Calculated properties

germanium (Ge) (space group Fd-3m), interstitial H at the full screw dislocation core, Burgers vector 1/2⟨110⟩, line along ⟨110⟩, core structure: glide set, reconstructed with a double period, one defect per 16.1 Å of line by r2SCAN meta-GGA (remark: this method missed its lab check in Si) => binding energy to the dislocation in charge state +1 (positive = attractive) 0.78 eV, binding energy to the dislocation in charge state -1 (positive = attractive) 1.03 eV
amorphous In-Zn mixed oxide with a molar In-to-Zn ratio of 1:1, Zn atom (neighbours O at 1.85, 1.89 and 1.94 Å; nearest metal Zn at 2.93 Å; 2.16 Å from the defect) at an O vacancy (charge +2; the missing O was bonded to 1 In and 3 Zn; nearest metals Zn at 2.0 Å, Zn at 2.2 Å, Zn at 2.5 Å, In at 2.6 Å and Zn at 3.4 Å) by r2SCAN meta-GGA (remark: such values missed their lab check; a learned potential made the glass) => ⁶⁷Zn NMR quadrupolar coupling parameter C_Q 52.4 MHz, η (EFG) 0.31
wurtzite AlN (space group P63mc), Ta on Al's site, in its lowest form at each charge by DD-r2SCAN (remark: not checked against measurements) => charge-state transition level (+2/+1) referenced to the VBM 3.79 eV, pressure dependence of the (+2/+1) level above E_V, d(E_T − E_V)/dP 0 meV/GPa, pressure coefficient of the energy separation from the (+2/+1) level up to the CBM 44 meV/GPa
chd adsorbed on Mo/N-terminated β-Mo2N(001), chd: 1,3-cyclohexadiene by RPBE//rev-vdW-DF2 (remark: the same calculation in rev-vdW-DF2 missed its lab check on binding energies) => harmonic ΔG_ads at 200 °C, 10 Pa 0.31 eV, harmonic ΔG_ads at 300 °C, 10 Pa 0.61 eV, harmonic ΔG_ads at 400 °C, 10 Pa 0.90 eV
IGZO (InGaZnO4) (space group P2/m), H(i)–O(i), Ga and Zn ordered in rows, charge -1, C1 but nearly Cs symmetry, atom: the defect's O, with 1 H, 1 Ga, 2 Zn and 2 O as neighbours by r2SCAN meta-GGA (remark: the defect has a further local mode, which wasn't calculated) => largest eigenvalue of the on-site force-constant matrix (all other atoms held fixed) 52.2 eV/Å², on-site IFC (intermediate axis, other atoms fixed) 23.3 eV/Å², minimum principal value of the onsite force-constant tensor Φ_ii (all other atoms clamped) 22.6 eV/Å²
aqueous reaction of water with the MoO3 model cluster MoO2(OH)-OMoO2OH that breaks the Mo–O bond, 3 further explicit waters, in pure water, hydrolysis by PBE0-D3(BJ)/SMD//B3LYP-D4 (remark: this method missed its lab check; the change with temperature is unreliable; rough, as its top isn't a saddle; the metal has fewer neighbors than in many solids, so may react far more easily than its film; the metal may hold too few waters; ωB97M-V's barriers on metals are below measured ones; forms with a further bridge, which can be much lower, were left out) => log10 of the Eyring rate constant per bond (s⁻¹) in pure water at 80 °C 9.2, log10 of the Eyring rate constant per bond (s⁻¹) in pure water at 160 °C 8.4
MoOBr4* → MoBr4* + O* on the Si-terminated tetragonal MoSi2(112) surface by optB88-vdW//rev-vdW-DF2 (remark: the same calculation in rev-vdW-DF2 missed its lab check; a lower path, on which other bonds change too, may exist; only an estimate, as no saddle converged) => transition-state energy relative to the gas-phase reactant -3.22 eV
amorphous Si3N4 with 4.3 NH2 and 4.3 NH per nm², etch step (*N)SiF3 + HF(g) + NH3(g) → *NH + NH3(g) + SiF4(g) (HF breaking the last Si-N back bond, with NH3 as the proton's relay; once the site has reacted with 2 HF; the site also has a dative bond to *NH2), at the Si that starts bonded to F at 1.61, F at 1.61, F at 1.63, N at 1.73 and N at 2.15 Å, whose 1.73 Å bond breaks, 1.16 nm² cell by HSE06-D3(BJ)//r2SCAN+rVV10 (remark: not checked against measurements; its edge-sharing tetrahedra may be unusually reactive; one patch of a glass that a learned potential made; one site of one small amorphous model; the by-product is still bonded; the surface is metastable, as it has a lower form) => final-state energy relative to the separated reactants (products still adsorbed) -1.33 eV, energy required to desorb both gaseous products 0.94 eV
gas-phase reaction Al(CH3CH(CH2)CH3)2(iPr-amd) → Al(CH3CH(CH2)CH3)(iPr-amd)(CH3) + CH3CHCH2, iPr-amd: N,N'-diisopropylacetamidinate by ωB97M(2)//PBE0-D3(BJ) (remark: not checked against measurements) => enthalpy of reaction at 298 K 82.7 kJ/mol
amorphous In-Ga oxide (In:Ga = 3:1), O atom (bonded to 2 In and 2 Ga; 2.89 Å from the defect) at an O vacancy (charge +2; the missing O was bonded to 3 In; nearest metals In at 2.3 Å, In at 2.4 Å, In at 2.5 Å, In at 2.8 Å and Ga at 3.7 Å) by LAK on r2SCAN geometries (remark: such values missed their lab check; a learned potential made the glass) => C_Q(¹⁷O) 2.96 MHz
gaseous BrCN, name: cyanogen bromide by binary-encounter-Bethe (BEB) theory on Hartree-Fock orbitals with an ωB97M-V threshold (remark: not checked against measurements) => total electron-impact ionization cross section at the peak 6.45 Å², electron energy at the peak of the ionisation cross section 76 eV
aluminum arsenide (AlAs), Ru(Al) defect by r2SCAN meta-GGA (remark: this charge state isn't settled) => QTAIM charge of the Ru atom with the defect in the -1 charge state 0.12 e
Gd-doped wurtzite AlN with Gd on 16.7% of cation sites, stress-free, one quasi-random Al40Gd8N48 cell by DFT (PBEsol) => √(C_33^D/ρ) 8.20 km/s
the 180° domain wall on (100) in polar orthorhombic (Pca21) Hf0.5Zr0.5O2, with the tetragonal pattern reversed and the polar layers in register, cations ordered in planes that alternate along c, at -2% biaxial strain across the polar axis by LDA on r2SCAN+rVV10 geometries (remark: not checked against measurements) => domain-wall energy 159.1 mJ/m², barrier per unit wall area for the whole wall to advance one step, oxygen through the cation plane 63.4 mJ/m²
gas-phase reaction GaH2(SMe) → GaH + MeSH by PBE0-D3(BJ) (remark: not checked against measurements) => enthalpy of reaction at 298 K 159.6 kJ/mol, entropy of reaction, ΔS_rxn (T = 298 K, P = 1 bar) 135 J/(mol K)
oxygen-containing 86° asymmetric GB with boundary planes (8 -9 1 5) and (4 -3 -1 -15) in hcp ruthenium, lowest arrangement found, 7.72 solute atoms per nm² by RPBE (remark: not checked against measurements; the solute changed the boundary's structure; a lower structure may exist) => mean segregation energy per solute atom from the most favorable site in bulk Ru, negative if bound -2.59 eV